Crystal	Symmetry	Method	Result
tetragonal Fr₂RbHg₂F₇	I4/mmm	DFT-r2SCAN	Bader volume averaged over Fr sites 39.5 Å³; Bader volume averaged over Rb sites 26.7 Å³; Bader volume averaged over Hg sites 17.4 Å³; Bader volume averaged over F sites 15.9 Å³
orthorhombic CaMnSiO₄(OH)	P2₁2₁2₁	DFT-HSE06	magnitude of the largest Mn magnetic moment within atomic spheres 3.29 μB